Calculated properties

When In3PAsSb [Cm] is calculated with SevenNet-0 (machine-learned potential) (remark: without LO-TO splitting), the highest Γ-point phonon frequency is 287 cm⁻¹. We ran PBEsol on LiCa2PO [P4/mmm] (remark: without LO-TO splitting) and found that its highest Γ-point phonon frequency is 490 cm⁻¹. We ran HISS on Ge3C [P63mc] (remark: without LO-TO splitting) and found that its highest Γ-point phonon frequency is 692 cm⁻¹. When YSH [P63/mmc] (keeping the CeSH lattice) is calculated with PBEsol (remark: without LO-TO splitting), the highest Γ-point phonon frequency is 1032 cm⁻¹. When W3Cr5 [P4/mmm] (on the lattice of V3Cr5) is calculated with PET-OMat-S (machine-learned potential) (remark: without LO-TO splitting), the highest Γ-point phonon frequency is 366 cm⁻¹. When Y4SiGeS2 [I-4m2] is calculated with HSE06 (remark: without LO-TO splitting), the highest Γ-point phonon frequency is 295 cm⁻¹. We ran rVV10 on BCl3 [P63/m] (at a pressure of 1 GPa) (remark: without LO-TO splitting) and found that its highest Γ-point phonon frequency is 889 cm⁻¹. When Cu2Ga2Se3Te [C2] is calculated with HSE06 (remark: without LO-TO splitting), the highest Γ-point phonon frequency is 242 cm⁻¹. We ran HSE06+D3(BJ) on 1T-TaSe2 [P-3m1] (-0.8% uniaxial strain along [11-20]) (remark: without LO-TO splitting) and found that its highest Γ-point phonon frequency is 290 cm⁻¹. We ran PET-MAD-S 1.6+D3(BJ) (machine-learned potential) on ZnHg3Se4 [I-42m] (remark: without LO-TO splitting) and found that its highest Γ-point phonon frequency is 205 cm⁻¹. When InYO2 [P63/mmc] is calculated with LDA (remark: without LO-TO splitting), the highest Γ-point phonon frequency is 584 cm⁻¹. We ran r²SCAN on TiPt6Pd [P4/mmm] (biaxially strained by -2% in the (001) plane) (remark: without LO-TO splitting) and found that its highest Γ-point phonon frequency is 213 cm⁻¹. We ran r²SCAN on Ti2MoNi [P4/mmm] (remark: without LO-TO splitting) and found that its highest Γ-point phonon frequency is 306 cm⁻¹. When HgSiF6 [R-3] is calculated with PET-MAD-S 1.6 (machine-learned potential) (remark: without LO-TO splitting), the highest Γ-point phonon frequency is 684 cm⁻¹. We ran rVV10 on SnSTe [P-6m2] (remark: without LO-TO splitting) and found that its highest Γ-point phonon frequency is 209 cm⁻¹. We ran MACE-MPA-0 (machine-learned potential) on LaCuZn2 [R3m] (remark: without LO-TO splitting) and found that its highest Γ-point phonon frequency is 182 cm⁻¹.